ωB97M-V//ωB97X-D3(BJ) run on gaseous W(NH2)2, name: diamidotungsten (remark: not checked against measurements) finished: anion vertical detachment energy = 0.92 eV
ωB97M-V//ωB97X-D3(BJ) run on gaseous SiMe2Cl2, name: dichlorodimethylsilane (remark: not checked against measurements; the ion is at best metastable) finished: anion vertical detachment energy = 2.07 eV
r2SCAN-D4//ωB97X-D3(BJ) run on gaseous TaCl, name: tantalum monochloride (remark: not checked against measurements; not a one-electron transition, so may not be a spectrum's first strong band) finished: anion vertical detachment energy = 1.48 eV
CCSD(T)//ωB97X-D3(BJ) run on gaseous Ta(NtBu)H, name: (tert-butylimido)hydridotantalum (remark: not checked against measurements; spin-contaminated; lacks the spin-orbit correction) finished: anion vertical detachment energy = 1.18 eV
ωB97M-V//ωB97X-D3(BJ) run on gaseous Ta(OH)2, name: dihydroxotantalum (remark: not checked against measurements; spin-contaminated) finished: anion vertical detachment energy = 0.54 eV
r2SCAN-D4//ωB97X-D3(BJ) run on gaseous SbI2, name: antimony diiodide (remark: not checked against measurements; a ground state's spin is unsure; probably a little low, as the bonds to iodine come out too short) finished: anion vertical detachment energy = 3.28 eV
PBE0-D3(BJ)//ωB97X-D3(BJ) run on gaseous CF3CH=CF2, name: 1,1,3,3,3-pentafluoropropene (remark: not checked against measurements) finished: anion vertical detachment energy = 1.73 eV
r2SCAN-D4//ωB97X-D3(BJ) run on gaseous Co(NO), name: nitrosylcobalt (remark: not checked against measurements; not a one-electron transition, so may not be a spectrum's first strong band) finished: anion vertical detachment energy = 1.41 eV
ωB97M-V//ωB97X-D3(BJ) run on gaseous CF3C≡CH, name: 3,3,3-trifluoropropyne (remark: not checked against measurements; unsure, as CCSD(T) disagrees; the ion is at best metastable) finished: anion vertical detachment energy = 1.40 eV
ωB97M-V//ωB97X-D3(BJ) run on gaseous BH2(OH2), name: aquadihydridoboron (remark: not checked against measurements) finished: anion vertical detachment energy (the anion is in loosely held pieces) = 2.64 eV
B2GP-PLYP-D3(BJ)//ωB97X-D3(BJ) run on gaseous RuCpH(CO)2, name: dicarbonyl(cyclopentadienyl)hydridoruthenium (remark: not checked against measurements; the ion is at best metastable) finished: anion vertical detachment energy = 1.12 eV
ωB97M-V//ωB97X-D3(BJ) run on gaseous MoH2Cl4, name: tetrachlorodihydridomolybdenum (remark: not checked against measurements) finished: anion vertical detachment energy (the anion is rearranged) = 3.41 eV